Computed values

According to HISS, the F-decorated V_N near the interface between Si3N4 and the polar Al0.25Ga0.75N surfaces (within Al0.25Ga0.75N at 3.9 Å from interface 1, formed by Si3N4 and the metal-polar (0001) surface of Al0.25Ga0.75N) (remark: one site in one model; shallow levels aren't counted) has a stable defect charge at EF − EV = 0, with EV that of Al0.25Ga0.75N of 2 e and a q (EF at Al0.25Ga0.75N CBM) of 0.00 e.
At the HISS level, V_N near the Al2O3/Al0.25Ga0.75N(0001) interface (0.9 Å into the Al0.25Ga0.75N from interface 2 (N-face (000-1) Al0.25Ga0.75N against Al2O3), site bonded to 1 Al + 3 Ga) (remark: one site in one model; shallow levels aren't counted; the defect moves or rebonds away from this site; includes a wider rearrangement of the stack) shows a stable defect charge at EF − EV = 0, with EV that of Al0.25Ga0.75N of 3 e and a q (EF at Al0.25Ga0.75N CBM) of -1 e.